DFT results

NaInS2(10-14)/tetragonal barium titanate (100) heterojunction | r²SCAN+rVV10 with HSE06 band edges | valence offset (film less substrate) 0.784 eV | conduction offset (film less substrate) 0.304 eV
P6/mmm LaGa2(10-11) on P63/mmc Mg(10-10), fit 3 | r²SCAN+rVV10 | work of separation 1.44 J/m² | shortest distance across 2.62 Å | contact potential 0.0330 eV
R-3m Sb(0001) on Fd-3m ZrMo2(100) | r²SCAN+rVV10 | work of separation 2.96 J/m² | shortest distance across 2.77 Å | contact potential 0.346 eV
cesium hexachlorostannate (111)/GST124(0001) interface | r²SCAN+rVV10 | work of separation 0.194 J/m² | shortest distance across 3.77 Å | interface dipole -0.210 eV